DFT results

crystal	case	functional	remark	log10 of the rate in s⁻¹ per unoccupied site for gas-phase reactant at 1 Torr crossing the barrier at 400 °C	log10 of the rate in s⁻¹ per unoccupied site for gas-phase reactant at 1 Torr crossing the barrier at 600 °C	log10 of the rate in s⁻¹ per unoccupied site for gas-phase reactant at 1 Torr crossing the barrier at 800 °C	log10 of the rate in s⁻¹ per unoccupied site for gas-phase reactant at 1 Torr crossing the barrier at 1000 °C
clean Si(001)-2x1	reaction GeH3SiH3(g) → GeH3* + SiH3* (dissociative adsorption; the two halves go to opposite ends of two neighbouring dimers) at whichever two nearby dimer atoms give the lowest path (bare Si and bare Si), surface cell area 2.36 nm²	transition-state theory on RPBE//r2SCAN+rVV10	r2SCAN+rVV10 missed its lab check on barriers; other bonds change too	-1.0	-0.4	0.1	0.4